Calculated properties

lone Nb adatom at a square-microfaceted A step on Re(0001) by transition-state theory on RPBE with r2SCAN+rVV10's prefactor (remark: the same calculation in r2SCAN+rVV10 missed its lab check on barriers; the prefactor is assumed, and may be tenfold off) → per-path rate constant for interlayer exchange down the step at 25 °C 64 s⁻¹, per-path rate constant for interlayer exchange down the step at 100 °C 8700 s⁻¹, per-path rate constant for interlayer exchange down the step at 250 °C 2.3e+06 s⁻¹, per-path rate constant for interlayer exchange down the step at 400 °C 5.1e+07 s⁻¹
a single Mg adatom at an A step (with a square microfacet) of Rh(111) by transition-state theory on PBEsol (remark: the same calculation in r2SCAN+rVV10 missed its lab check on barriers; the prefactor is assumed, and may be tenfold off) → per-path rate constant for interlayer exchange down the step at 25 °C 1.8e-05 s⁻¹, per-path rate constant for interlayer exchange down the step at 100 °C 0.050 s⁻¹, per-path rate constant for interlayer exchange down the step at 250 °C 430 s⁻¹, per-path rate constant for interlayer exchange down the step at 400 °C 65000 s⁻¹
isolated Mn adatom at the B-type step (triangular microfacet) on Hf(0001) by transition-state theory on PBEsol (remark: the same calculation in r2SCAN+rVV10 missed its lab check on barriers; functionals disagree on its spin; the prefactor is assumed, and may be tenfold off) → per-path rate constant for interlayer exchange down the step at 25 °C 8e+06 s⁻¹, per-path rate constant for interlayer exchange down the step at 100 °C 9.5e+07 s⁻¹, per-path rate constant for interlayer exchange down the step at 250 °C 1.6e+09 s⁻¹, per-path rate constant for interlayer exchange down the step at 400 °C 7.6e+09 s⁻¹
a single Ir adatom at an A step (with a square microfacet), with Co in every second site of its edge, of Ir(111) by transition-state theory on RPBE with PBEsol's prefactor (remark: the same calculation in r2SCAN+rVV10 missed its lab check on barriers; the adatom is metastable, as it's lower once it enters or rearranges the surface; the added element's arrangement is assumed; the prefactor is assumed, and may be tenfold off) → per-path rate constant for interlayer exchange down the step at 25 °C 5e+08 s⁻¹, per-path rate constant for interlayer exchange down the step at 100 °C 2.8e+09 s⁻¹, per-path rate constant for interlayer exchange down the step at 250 °C 2e+10 s⁻¹